With r²SCAN+rVV10//rev-vdW-DF2, we obtain for Al(iPr-amd)I2* on Ni2Al3(10-11), Al termination (iPr-amd: N,N'-diisopropylacetamidinate) (remark: the same calculation in rev-vdW-DF2 missed its lab check on binding energies; some starts fell apart, so it may be short-lived) a harmonic-oscillator adsorption free energy at 10 Pa, 200 °C of -0.53 eV, a harmonic-oscillator adsorption free energy at 10 Pa, 300 °C of -0.18 eV and a harmonic-oscillator adsorption free energy at 10 Pa, 400 °C of 0.16 eV. Calculations on S-substituted polar orthorhombic HfO2 (Pca2_1) with S on 1.56% of the anion sites (no applied stress, Hf32O63S supercell, polarization reversed uniformly by way of the tetragonal phase) with r²SCAN+rVV10 (remark: this method missed its lab check; the tetragonal structure is no minimum here, so the path may pass by others; real films switch at far lower fields) yield a homogeneous-switching coercive field from the path's steepest slope, forward of 17.4 MV/cm and an intrinsic coercive field for backward switching, from the steepest slope of the energy path of 17.3 MV/cm. Calculations on gaseous W(vinyl)F5 (name: pentafluoro(vinyl)tungsten) with G0W0@ωB97X-D3(BJ)//ωB97X-D3(BJ) (remark: not checked against measurements) yield an ionisation energy of occupied level 13, counted from the highest, degenerate levels grouped of 18.8 eV, an ionisation energy of occupied level 14, counted from the highest, degenerate levels grouped of 19.9 eV, an ionisation energy of occupied level 15, counted from the highest, degenerate levels grouped of 25.1 eV, an ionisation energy of occupied level 16, counted from the highest, degenerate levels grouped of 36.5 eV and an ionisation energy of occupied level 17, counted from the highest, degenerate levels grouped of 37.5 eV. Calculations on the reaction Hf(CH3O)(MeCp)2N* → Hf(MeCp)2N* + CH3O* on Hf/N-terminated HfN(100) with rev-vdW-DF2 (remark: this method puts whole depositions too far uphill; an adsorbate's ring lies on the surface, and has nearly left its metal) yield an energy change of the surface reaction, each species adsorbed on its own of 0.13 eV. With rev-vdW-DF2, we obtain for the elementary step HCOOH* → HCO* + OH* over Ru(0001) in the presence of 5.9 preadsorbed CO species per nm² (surface cell area 1.02 nm²) (remark: this method missed its lab check on clean surfaces' barriers) an Ea from the adsorbed reactant of 0.56 eV and a ΔETS relative to the clean surface (gas-phase reference for both) of 0.09 eV. Calculations on the ligand transfer F* + CF3COOH → CF3COO* + HF, which hands CF3COO to a top Zn atom (originally bonded to 4 F and 1 O) on fluorinated wurtzite ZnO(10-10) with 11.9 F/nm² (1.34 nm² surface cell) with transition-state theory on RPBE//r²SCAN+rVV10 (remark: r2SCAN+rVV10 missed its lab check on barriers; a lower path may exist; the barrier may be largely the molecule's release from another site; the saddle may be that of another motion; the surface is metastable, as it has a lower form) yield a log10 r (r in s⁻¹ per free site) from the gas phase at 1 Torr, 150 °C of -9.1, a log10 r (r in s⁻¹ per free site) from the gas phase at 1 Torr, 250 °C of -7.4 and a log10 r (r in s⁻¹ per free site) from the gas phase at 1 Torr, 350 °C of -6.3. With PBE0-D3(BJ)//ωB97X-D3(BJ), we obtain for an intermediate of the gas-phase reaction Ru(EtCp)(dmpd) + Si(NH2)4 → Ru(EtCp)(NH2) + Si(NH2)3(CH(C(CH2)(CH3))2) (singlet, with both the old and the new bonds; second reactant: a molecular model of an amino group; surface modeled: silicon nitride; dmpd: 2,4-dimethylpentadienyl) (remark: not checked against measurements) an enthalpy at 298 K with respect to the infinitely separated reactants of 102.2 kJ mol⁻¹. Calculations on the etch step (*O)2SiF2 + HF(g) + NH3(g) → (*O)SiF3 + *OH + NH3(g) (HF breaking the Si-O back bond, with NH3 as the proton's relay) on SiO2(0001) (α-quartz) with a surface hydroxyl density of 9.7 nm⁻² in the form of geminal silanols (1.44 nm² surface cell) with ωB97M-V//r²SCAN+rVV10 with a CCSD(T) cluster correction (remark: r2SCAN+rVV10 missed its lab check on barriers; a barrierless path may exist; a higher saddle may lie on the way; the saddle covers only a later part of the step; the saddle covers only part of the step) yield a reverse barrier height referenced to the adsorbed products of 0.31 eV. Calculations on Si self-diffusion along the Σ3 (112)[1-10] symmetric tilt grain boundary in diamond-cubic Si (in the 0 charge state) with PBEsol (remark: not checked against measurements) yield an Arrhenius activation energy for diffusion along [1-10], including any point-defect formation term of 2.37 eV. With r²SCAN on HSE06 geometries, we obtain for La on Zr's site next to a vacancy of O in monoclinic ZrO2 [P21/c] (charge +2, spin 1/2, on the O site with 3 Zr at a mean 2.09 Å, about C1 symmetry) a total spin-up minus spin-down population of the La atoms of 0.00 electrons, a total spin-up minus spin-down population of the O atoms of 1.05 electrons and a total spin-up minus spin-down population of the Zr atoms of -0.04 electrons. Calculations on the aqueous cleavage of the Ge-Si bond of Ge(OH)2-Si on an edge of a ten-atom cage cut from silicon and capped with H, as on a (100) face, with Si elsewhere (a cluster model of SiGe) by F⁻ (extra explicit waters: 3, etchant: 1 M, mechanism: associative) with ωB97M-V/SMD//B3LYP-D4 (remark: this method missed its lab check; ωB97M-V's barriers for Ge and SiGe are far above those from measured etch rates) yield an effective activation Gibbs energy at 25 °C (maximum rise above the lowest preceding minimum, reactants included) of 117.4 kJ mol⁻¹, a lg(k/s⁻¹) per bond from Eyring theory at 25 °C and c(etchant) = 1 mol/L of -7.8 and a common logarithm of the per-bond second-order rate constant k2 in L mol⁻¹ s⁻¹ (Eyring theory, 25 °C, infinite dilution) of -7.8. Calculations on the ligand transfer F* + GaCl3 → Cl* + GaFCl2, which hands Cl to a top La atom (originally bonded to 9 F) on (0001) LaF3 (1.33 nm² surface cell) with rev-vdW-DF2//r²SCAN+rVV10 (remark: not checked against measurements) yield an energy of the most strongly bound state found relative to the separated reactants of -1.48 eV and a ΔE_reaction, most strongly bound state found to noninteracting products of 1.72 eV. Calculations on Fe on Ga's site next to Mg on Ga's site in beta-Ga2O3 [C2/m] (charge -1, spin 5/2, on the Ga site with 6 O at a mean 2.00 Å and the Ga site with 6 O at a mean 2.00 Å, about C1 symmetry, nucleus: O with 1 Ga at 1.81 Å, 1 Fe at 1.89 Å and 1 Mg at 2.04 Å, 1.89 Å from the atom with the most spin) with r²SCAN on HSE06 geometries (remark: in a test radical the isotropic part was over 25% off the all-electron value) yield an isotropic ¹⁷O hyperfine constant A_iso of -17.1 MHz and an anisotropic ¹⁷O hyperfine coupling constant b (A∥ = a + 2b) of -2.22 MHz. Calculations on a surface O atom (bonded to 3 La, and to Al of the adsorbate; 0.3 Å below the adsorbate-free surface's top heavy atom; one of 2 alike) beside the adsorbed product of the step O-H* + O-AlEt2* → (O)2AlEt* + C2H6 (earlier: AlEt3 monomer binds at O-H and loses Et as C2H6) on hexagonal La2O3(0001) hydroxylated to 10.0 OH groups/nm² (areal coverage of 0.83 per square nanometer) with HSE06 ΔSCF on r²SCAN+rVV10 geometries (remark: its lab check passed, but had no case like this; one of several forms of this termination; the surface is metastable, as it has a lower form; the product may have lower forms; a little less sure, as it converged slowly) yield an O 1s binding energy (referenced to the vacuum level of the adsorbate-free surface, calibrated to one measured line) of 532.48 eV. Calculations on GaAlAs2 (P-4m2) with Se on 1.56% of the As sites (3.4×10²⁰ cm⁻³) (ordered alloy, periodic array of neutral dopants, at the undoped r2SCAN lattice, no spin-orbit coupling) with TASK on r²SCAN geometries (remark: not checked against measurements) yield a n/ND of 1. Calculations on ruthenium incorporated on the titanium sublattice in rutile titanium(IV) oxide [No. 136] (total magnetic moment 3 μB for q = +1 and 2 μB for q = 0, metastable configuration at q = +1) with HSE06 (remark: depends on the cell's size; such values missed their lab check) yield an energy released on relaxing charge state +1 from the equilibrium geometry of charge state 0 to its own of 0.84 eV, a HR factor, q = +1, starting at the q = 0 geometry of 21, a ħΩ (charge +1, +1/0 configuration coordinate) of 33 meV, an energy released on relaxing charge state 0 from the equilibrium geometry of charge state +1 to its own of 0.86 eV, a HR factor, q = 0, starting at the q = +1 geometry of 21 and a ħΩ (charge 0, +1/0 configuration coordinate) of 32 meV. With HSE06, we obtain for hafnium incorporated on the zinc sublattice in MgZnSe2 [No. 115] (alloy with an ordered atomic arrangement) (remark: spin-orbit coupling matters here, and is left out; less sure for a partly filled d or f shell; the host's gap may be too narrow) a double donor level (2+/+) above Ev of 1.97 eV, a double donor level (2+/+) below Ec of 0.97 eV, a donor level (+/0) above Ev of 2.76 eV and a donor level (+/0) below Ec of 0.18 eV. With HSE06 on r²SCAN geometries, we obtain for a Zn atom (bonded to 4 O; 3.56 Å from the defect) at an O vacancy with one H 2.8 Å away (charge -1; as H on metal; the missing O was bonded to 1 In, 1 Ga and 2 Zn; the metals nearest to the vacant site are Ga at 1.5 Å, In at 1.8 Å, Zn at 2.7 Å, Zn at 2.9 Å and Zn at 3.0 Å) in a-InGaZnO (In:Ga:Zn = 3:1:2) (remark: such values missed their lab check; a learned potential made the glass; it may ionize in a larger cell; metals trap two of the electrons, and in HSE06 such forms are almost never as stable as charge +1; the sign means little, as η is near 1) an electric quadrupole interaction constant C_Q(⁶⁷Zn) of -27.0 MHz. Calculations on Ca on Al's site next to Ca on Al's site in wurtzite AlN [P63mc] (in its lowest form at each charge) with r2SCAN (remark: the spin is unsure; not checked against measurements) yield a donor level (+/0) above Ev of 0.17 eV, a ∂(ε(+1/0) − E_VBM)/∂P of -2 meV/GPa and a pressure coefficient of the (+1/0) transition level relative to the conduction band, as depth below the CBM of 44 meV/GPa. With PBEsol on r²SCAN geometries, we obtain for an La atom inserted into amorphous Ta75Si25 (initial guess: largest voids, structure relaxed, mean across sites) (remark: the same calculation in r2SCAN missed its lab check; a learned potential made the glass; other atoms move most in some hops; single hops understate the barrier to diffusion) a lowest hopping barrier (single jump) of 2.22 eV and a solution energy at the saddle point of the lowest-barrier hop, relative to bulk La of 5.11 eV. Calculations on interstitial O near the interface of amorphous HfO2 on amorphous InGa3Zn2O8 (0.7 Å into the amorphous HfO2 from interface 1, bonded to 1 O at charge +2, bonded to 2 Hf + 2 Zn at charge -2, Fermi level at the VBM of amorphous InGa3Zn2O8, against O2 molecules) with r2SCAN (remark: one site in one model; includes a wider rearrangement of the stack; not checked against measurements) yield a ΔEf, charge state -1 of 1.95 eV and a ΔEf, charge state -2 of 2.73 eV. Calculations on interstitial ruthenium in stibnite diantimony trisulfide with DD-RSH-CAM (remark: a lower state may be missing; this method missed its lab check) yield a lower end of the stable charge-state range of -4 e. With rev-vdW-DF2//r²SCAN+rVV10, we obtain for the etch step (*Ge)Ge(OH)3 + H2O(g) → *GeH + Ge(OH)4(g) (H2O breaking the last Ge-Ge back bond; once the site has reacted with 2 H2O) on hydrogen-terminated germanium (111) with one Ge-H bond per top-layer atom (1.25 nm² surface cell) (remark: not checked against measurements; may include the relief of strain in an etched pit) a reaction energy from separated reactants to separated products of 0.13 eV, a reaction energy ΔEr (free reactants to adsorbed products, desorption excluded) of -0.25 eV and a desorption energy of the gas-phase product of 0.38 eV. Calculations on an O atom (bonded to 3 Ga; 2.48 Å from the defect) at an O vacancy (charge +2; the missing O was bonded to 2 Ga and 1 Zn; nearest metals Ga at 2.3 Å, Zn at 2.3 Å, Ga at 2.4 Å, Ga at 3.1 Å and Ga at 3.4 Å) in a-GaZnO (Ga:Zn = 2:1) with r2SCAN (remark: such values missed their lab check; a learned potential made the glass) yield a ¹⁷O quadrupole coupling constant (C_Q) of 5.44 MHz and an EFG asymmetry parameter η of 0.29.